Computed values

At the r²SCAN+rVV10 shifted to the HSE06 gap level, CsCl-type thallium(I) bromide shows a 589 nm absorption coefficient due to k-conserving transitions of 0.00 per μm and a theoretical maximum power conversion efficiency of a 0.5 μm thick solar cell from direct absorption of 12.1 %. At the DFT (r2SCAN) level, Al₁₃Mg₁₆ (Cm, No. 8) shows an incompressibility of 55 GPa. According to DFT (r2SCAN), Sn-119 Mossbauer data on SnZn₈Au₂ (C2/m, No. 12) has a δIS (Sn, rel. to CaSnO₃ or SnO₂) of 2.91 mm/s, a quadrupole splitting ΔEQ of Sn of -1.12 mm/s, a principal EFG component Vzz at the Sn site of 13.5 ×10²¹ V/m² and a ηQ(Sn) of 0.08. At the DFT (r2SCAN) level, LaK₃Si₂O₇ (P6₃/mmc, No. 194) shows a principal EFG component Vzz at the La site of -6.94 ×10²¹ V/m², a ηQ(La) of 0.00, a magnitude of e²qQ/h at the La site of 34.5 MHz, a maximum lanthanum nuclear quadrupole resonance (NQR) frequency of 7.40 MHz, a principal EFG component Vzz at the Si site of 2.37 ×10²¹ V/m² and a ηQ(Si) of 0.00. According to DFT (r2SCAN), Al₄GaW (P6₃22, No. 182) has a plasma frequency of 4.00 eV, a r.m.s. Fermi speed of 8.33 ×10⁵ m/s, a ρ0 × λ of 26.0 ×10⁻¹⁶ Ω m², a minimum unscreened plasma frequency of 3.73 eV, a largest principal value of ωp of 4.12 eV and a ρλ along the most favorable axis of 24.0 ×10⁻¹⁶ Ω m². At the DFT (r2SCAN) level, ZnZr₂Sc₃ (P4/mmm, No. 123) shows a plasma frequency of 2.07 eV, a r.m.s. Fermi speed of 2.16 ×10⁵ m/s, a ρ0 × λ of 27.7 ×10⁻¹⁶ Ω m², a minimum unscreened plasma frequency of 1.42 eV, a largest principal value of ωp of 2.33 eV and a ρλ along the most favorable axis of 22.2 ×10⁻¹⁶ Ω m². According to DFT (r2SCAN), In₆IrSr₂ (P-3m1, No. 164) has a shear elastic modulus of 19.0 GPa, a modulus of elasticity of 50.6 GPa, a Poisson's coefficient ν of 0.33, a mass density of 7.54 g cm⁻³, an incompressibility K of 49.3 GPa and a Ranganathan–Ostoja-Starzewski anisotropy index of 0.31. At the DFT (r2SCAN) level, Ca2NiC4 (Ibam) shows an E_above_hull of 111 meV per atom, an atomization energy per atom of 5.76 eV per atom and a mass density of 3.16 g cm⁻³.